Calculated properties

Crystal & Space group & Theory & Remark & Result \\
\hline
Cs2ZnGeTe4 & I-42m & r2SCAN+rVV10 shifted to the HSE06 gap & - & long-wavelength refractive index 2.53; high-frequency dielectric constant 6.42; refractive index at a wavelength of 589 nm 3.04; optical anisotropy Δn in the long-wavelength limit 0.275; Δn at 589 nm 0.277; threshold energy for direct absorption of 1 per micrometer 2.13 eV \\
CeSeS & Immm & DFT (r2SCAN) & - & volume per atom 25.2 Å^3/atom \\
Ba2Zn3Sn4Ge & P-4m2 & DFT (r2SCAN) & - & average interband dielectric loss factor ε″ over the 800–2500 nm band 23 \\
Y$_3$AsTe$_2$ & Immm & r2SCAN+rVV10 & - & PDOS(E$_F$) of yttrium 4d orbitals per eV per atom of Y 0.70; PDOS(E$_F$) of arsenic 4s orbitals per eV per atom of As 0.004; PDOS(E$_F$) of arsenic 4p orbitals per eV per atom of As 0.057; PDOS(E$_F$) of tellurium 5s orbitals per eV per atom of Te 0.006; PDOS(E$_F$) of tellurium 5p orbitals per eV per atom of Te 0.071 \\
VMnF$_6$ & P$\bar{1}$ & r2SCAN+U & - & mean atoms-in-molecules (AIM) basin volume for Mn 9.6 Å3; mean atoms-in-molecules (AIM) basin volume for V 6.5 Å3; mean atoms-in-molecules (AIM) basin volume for F 14.8 Å3 \\
La2Ru3IrGe4 & P-4m2 & DFT (r2SCAN) & - & per-atom electron population of the occupied La(5d) states 2.0; occupied La 5d band center relative to the Fermi level -2.80 eV; per-atom electron population of the occupied La(4f) states 0.2; occupied La 4f band center relative to the Fermi level -1.96 eV; per-atom electron population of the occupied Ru(4d) states 7.5; occupied Ru 4d band center relative to the Fermi level -2.29 eV \\
CuPrSb$_2$ & P4/nmm & DFT (r2SCAN) & - & absorption cross section per unit volume of a small sphere in water from 400 to 700 nm 13 μm²/μm³; absorption cross section per unit volume of a small sphere in water from 700 to 1350 nm 6.3 μm²/μm³ \\
Sn$_{12}$Ni$_4$Ca & Im$\bar{3}$ & DFT (r2SCAN) & metallic, and in good metals electrons carry most of the heat & ratio of bulk to shear moduli (K/G) 3.53; P-wave velocity V$_P$ 3.80 km/s; transverse acoustic velocity 1.72 km/s; average speed of sound 1.94 km/s; θ$_{Debye}$ 204 K; lower limit of lattice thermal conductivity 0.50 W/(m K) \\
ordered Ba$_{0.5}$Sr$_{2.5}$As$_2$ & C2/m & r2SCAN+rVV10 & - & electron band mass 0.52 mₑ \\
Ga$_2$Pd$_{13}$ & P$\bar{1}$ & DFT (r2SCAN) & - & distance between the nearest palladium and gallium atoms 2.57 angstrom; Pd–Pd nearest-neighbor distance 2.68 angstrom \\
PtPdNiFe & I$\bar{4}$m2 & DFT (r2SCAN) & - & real part ε$_1$ of the complex permittivity for 633 nm light -11; ε″(633 nm) 35 \\
HgMgSrF$_6$ & P$\bar{3}$1c & r2SCAN shifted to the HSE06 gap & - & threshold energy for direct absorption of 1 per micrometer 5.91 eV; theoretical optical absorption onset relative to E$_g$ 0.75 eV; threshold energy for direct absorption of 10 per micrometer 6.77 eV; direct absorption coefficient at 589 nm 0.00 per μm; limiting efficiency of a 0.5-micrometre-thick solar cell based on the direct absorption spectrum 0.0 % \\
Zn$_6$Cu$_3$La$_2$ & P$\bar{6}$2m & DFT (r2SCAN) & - & bare Drude plasma energy 3.81 eV; minimum unscreened ħω_p over polarizations 3.39 eV; position of the lowest plasmon resonance 12.12 eV; −ε$_1$/ε$_2$ at 633 nm 0.78; solar absorptivity of the opaque material 31 %; luminous transmittance T$_{lum}$ for a 10 nm thin film 25 % \\
RhPt9Ga2 & P4/mmm & DFT (r2SCAN) & metallic, and in good metals electrons carry most of the heat & ratio of bulk to shear moduli (K/G) 3.71; P-wave velocity V$_P$ 4.25 km/s; transverse acoustic velocity 1.89 km/s; average speed of sound 2.14 km/s; θ$_{Debye}$ 258 K; lower limit of lattice thermal conductivity 0.74 W/(m K) \\
C$_{12}$H$_{30}$N$_4$O$_4$ & P$\bar{1}$ & r2SCAN+rVV10 & - & per-atom electron population of the occupied C(2p) states 2.8; C 2p-band center vs. VBM (occupied states) -3.97 eV; per-atom electron population of the occupied H(1s) states 0.7; H 1s-band center vs. VBM (occupied states) -4.78 eV; per-atom electron population of the occupied O(2p) states 4.8; O 2p-band center vs. VBM (occupied states) -2.86 eV \\
V$_2$PtSe$_6$ & C2/m & hybrid DFT (HSE06) & - & theoretical VBM–CBM gap 0.00 eV \\